Calculated properties

Pb3SSeTe (space group P3m1), Bi_Se (site 2 of 2), 1/6 substitution | vdW-DF (remark: doubtful: it includes the strain energy of another functional's geometry) | ΔE_sub: 2.32 eV
Zr6BiSb (space group Pm-3), Cd substituting for Bi, 1 in 4 | r²SCAN-L (remark: doubtful: it includes the strain energy of another functional's geometry) | ΔE_sub: 0.58 eV
kotoite-type Mn3B2O6, F_O (site 2 of 2), 1/24 substitution | r²SCAN+rVV10 (remark: not the ground state; doubtful: it includes the strain energy of another functional's geometry) | ΔE_sub: 1.94 eV
famatinite-type Cu3AsSe4, Ta_Cu (site 2 of 2), 1/15 substitution | r²SCAN+SOC (remark: doubtful: it includes the strain energy of another functional's geometry) | ΔE_sub: -0.63 eV
CdZn2Te3 (space group C2221), B substituting for Zn (site 2 of 2), 1 in 8 | PBEsol (remark: doubtful: it relaxed to a cell whose proportions differ from the given one's by over 8%) | ΔE_sub: 3.24 eV
Ga2S2Te (space group I41md), Br substituting for Te, 1 in 6 | HSE06 | ΔE_sub: 0.83 eV
Pt8SrBaB2 (space group P6/mmm), C_B, 1/6 substitution | MACE-MPA-0 (machine-learned potential) | ΔE_sub: 2.51 eV
Mg2Cd3HgTe6 (space group P-4m2), In substituting for Mg, 1 in 8 | HSE06 (remark: doubtful: it includes the strain energy of another functional's geometry) | ΔE_sub: 2.09 eV
AlGa2InP4 (space group I-4), Zn_Al, 1/5 substitution | SevenNet-0 (machine-learned potential) | ΔE_sub: 0.86 eV
CrNbP (space group P31m), Cl_P (next to 6 Cr and 3 Nb), 1/9 substitution | PBEsol | ΔE_sub: 3.65 eV
Pd5Ti3 (space group P4/mmm), Cd_Pd (next to 2 Pd and 8 Ti), 1/20 substitution | SevenNet-l3i5 (machine-learned potential) | ΔE_sub: 1.22 eV
Au4MnHf (space group P4/mmm), W_Hf, 1/4 substitution | BEEF-vdW (remark: doubtful: it includes the strain energy of another functional's geometry) | ΔE_sub: 3.19 eV
GeSi11 (space group P31m), Al_Si (site 5 of 5), 1/66 substitution | r²SCAN+SOC (remark: doubtful) | ΔE_sub: 0.63 eV
PdBa4P2 (space group I-42d), Ir_Pd, 1/4 substitution | LDA (remark: doubtful: it includes the strain energy of another functional's geometry) | ΔE_sub: 1.59 eV
PdIn (space group Pm-3m), Mo substituting for Pd, 1 in 16 | PET-OMat-S (machine-learned potential) | ΔE_sub: 2.20 eV
InAg (space group P6/mmm), Li_Ag, 1/18 substitution | HSE06 | ΔE_sub: -0.52 eV
Ga2BaSe4 (space group Cccm), I_Se (site 1 of 2), 1/16 substitution | PBEsol | ΔE_sub: 1.16 eV
Al4Cu3AgLa2 (space group P-4m2), Pt_Ag, 1/4 substitution | HSE06 | ΔE_sub: -2.16 eV
ZnCu2I4 (space group I-42m), Cd_Cu, 1/10 substitution | PET-OMat-S (machine-learned potential) | ΔE_sub: 0.20 eV
BiInPt5 (space group P4/mmm), Cd_Bi, 1/4 substitution | r2SCAN | ΔE_sub: 0.12 eV
M'-YTaO4 (space group P2/c), Ca substituting for Ta, 1 in 4 | PBEsol | ΔE_sub: 8.04 eV
Rh3W (space group P63/mmc), Nb_Rh, 1/18 substitution | LDA (remark: doubtful: it includes the strain energy of another functional's geometry) | ΔE_sub: 0.49 eV
ZnMg4Sr (space group Pmma), Cd_Mg (next to 6 Mg, 4 Sr and 2 Zn), 1/16 substitution | r²SCAN+SOC (remark: doubtful: it includes the strain energy of another functional's geometry) | ΔE_sub: -0.32 eV
Y2GeO5 (space group C2/c), Si_O (site 5 of 5), 1/20 substitution | LDA (remark: doubtful: it includes the strain energy of another functional's geometry) | ΔE_sub: 7.33 eV
RhHg2 (space group P4/mmm), Mg substituting for Hg, 1 in 16 | r2SCAN | ΔE_sub: -0.74 eV
alpha-Pd3Nb, Re_Pd (site 1 of 2), 1/27 substitution | rev-vdW-DF2 (remark: doubtful: it includes the strain energy of another functional's geometry) | ΔE_sub: 1.38 eV
SnS2 (space group R-3m), W_Sn (site 1 of 2), 1/12 substitution | HSE06 (remark: doubtful: it includes the strain energy of another functional's geometry) | ΔE_sub: 0.77 eV
Cs4Rb2SbBi (space group P-6m2), K substituting for Cs (next to 1 Bi, 4 Cs, 3 Rb and 3 Sb), 1 in 16 | HSE06 (remark: doubtful: it includes the strain energy of another functional's geometry) | ΔE_sub: 0.07 eV
Cu (space group C2/m), Pd_Cu (site 1 of 2), 1/27 substitution | MACE-MPA-0 (machine-learned potential) | ΔE_sub: -0.35 eV
ZnMg2O3 (space group I4/mmm), P_O (next to 2 Mg and 4 Zn), 1/15 substitution | PBEsol | ΔE_sub: 6.85 eV
stannite-type ZnCu2GeTe4, As_Zn, 1/4 substitution | PET-OMat-S+D3(BJ) (machine-learned potential) | ΔE_sub: 1.85 eV
1T-PtTe2, B_Pt, 1/18 substitution | HSE06 | ΔE_sub: 3.36 eV